F6FeYb (R-3, no. 148); r2SCAN+U; formation energy per atom -3.35 eV per atom
Au2Cs3 (Pnma, no. 62); r2SCAN meta-GGA; formation energy per atom -0.27 eV per atom
ZrNbW4 (F-43m); r2SCAN meta-GGA; formation energy per atom -0.03 eV per atom
La3Ag4Ga4 (Immm); r2SCAN meta-GGA; formation energy per atom -0.48 eV per atom